Formula & System & Functional & Remark & ΔE$_{rxn}$ (species adsorbed separately) [eV] \\
\hline
the reaction HI* → H* + I* on Ru(0001) precovered with 5.9 I per nm² & 1.02 nm² cell & optB88-vdW//rev-vdW-DF2 & not checked against measurements & -1.09 \\
WCl$_6$* + B* → WCl$_5$* + BCl* on W(110) & - & r2SCAN+rVV10//rev-vdW-DF2 & this method puts whole depositions too far uphill & -3.36 \\